Simulation summary

## La5YAs6 (C2/m, monoclinic)
r²SCAN results
average DOS within approximately ±0.4 eV of the Fermi level: 0.086 states/eV per atom

## LaGa2Si2 (P-3m1), As substituting for Si, 1 in 18
LDA results
average DOS within approximately ±0.4 eV of the Fermi level: 0.373 states/eV per atom

## BaAuIn3 (I4mm, tetragonal), neutral indium vacancy (V_{In}) (5-fold site), 25-atom simulation cell
r2SCAN+D4 results
average DOS within approximately ±0.4 eV of the Fermi level: 0.451 states/eV per atom

## AlB2-type hafnium diboride, iron at the hafnium position (Fe_{Hf}), site fraction 1/8
SCAN results
remark: doubtful: the run may have ended in a false, metastable or unconverged electronic or spin state
average DOS within approximately ±0.4 eV of the Fermi level: 0.269 states/eV per atom
net magnetic moment of the simulation cell (spin only): 0.000 Bohr magnetons
highest spin moment of any atom: 0.000 Bohr magnetons

## Y2SnN (R-3m, rhombohedral), neutral tin vacancy (V_{Sn}), 28-atom simulation cell
HSE06 results
average DOS within approximately ±0.4 eV of the Fermi level: 0.321 states/eV per atom

## Ba2Mg6Ge3 (P31m, trigonal), neutral interstitial nitrogen atom (N_{i}), 33-atom simulation cell
HSE06 results
average DOS within approximately ±0.4 eV of the Fermi level: 0.295 states/eV per atom

## Hf2BiSb5 (Cm, monoclinic)
PBEsol results
average DOS within approximately ±0.4 eV of the Fermi level: 0.429 states/eV per atom
Voigt–Reuss–Hill shear modulus: 45.20 GPa
E_VRH: 114.2 GPa
max. Γ phonon freq. (computed cell): 184.9 cm^-1
ΔE_mix vs. Cmcm HfBi3 and Cmcm HfSb3: 8.160 meV per atom
ν_VRH: 0.263

## Ir2CoAl4 (R-3m, rhombohedral), neutral aluminum self-interstitial (Al_{i}), 28-atom simulation cell
r2SCAN+rVV10 results
average DOS within approximately ±0.4 eV of the Fermi level: 0.416 states/eV per atom

## mitrofanovite Pt3Te4
optB88-vdW results
average DOS within approximately ±0.4 eV of the Fermi level: 0.334 states/eV per atom

## PuNiGa (P31m, trigonal)
HSE06 results
remark: not the ground state
average DOS within approximately ±0.4 eV of the Fermi level: 0.484 states/eV per atom
degree of spin polarisation around EF: 9.78 %
highest spin moment of any atom: 4.698 Bohr magnetons

## MgTi2Ir2Co2Al (P-4m2), Cd substituting for Al, 1 in 4
r2SCAN+rVV10 results
average DOS within approximately ±0.4 eV of the Fermi level: 0.348 states/eV per atom
degree of spin polarisation around EF: 43.77 %
net magnetic moment of the simulation cell (spin only): 3.24 Bohr magnetons
highest spin moment of any atom: 1.120 Bohr magnetons

## La2Pd (R-3m, rhombohedral)
r²SCAN results
average DOS within approximately ±0.4 eV of the Fermi level: 1.048 states/eV per atom

## PtSSe (P3m1), P substituting for S (site 3 of 4), 8.33% P
optB88-vdW results
average DOS within approximately ±0.4 eV of the Fermi level: 0.184 states/eV per atom

## Ti2ZnN MAX phase, ruthenium at the zinc position (Ru_{Zn}), site fraction 1/8
r2SCAN+SOC results
average DOS within approximately ±0.4 eV of the Fermi level: 0.572 states/eV per atom

## Hf4Zr3Ti (Pmn2_1, orthorhombic), niobium at the zirconium position (Nb_{Zr}) (site 1 of 2), site fraction 1/12
HSE06 results
average DOS within approximately ±0.4 eV of the Fermi level: 0.690 states/eV per atom

## HfPtPd2 (Cmcm, orthorhombic)
r²SCAN results
average DOS within approximately ±0.4 eV of the Fermi level: 0.261 states/eV per atom